Computed values

| compound | case | theory | remark | thermodynamic charge-state transition energy (+2/+1) measured from the valence band top of 4H-SiC [eV] | thermodynamic charge-state transition energy (+2/0) measured from the valence band top of 4H-SiC [eV] | thermodynamic charge-state transition energy (+1/0) measured from the valence band top of 4H-SiC [eV] |
|---|---|---|---|---|---|---|
| missing O atom near the interface of SiO2 with 4H-SiC(1-100) | distance to interface 2 = 2.6 Å, in a-SiO2, Si coordination number 2 | r²SCAN | one site in one model; one charge is only metastable; the same calculation in HSE06 missed its lab check | -0.05 | -0.29 | -0.53 |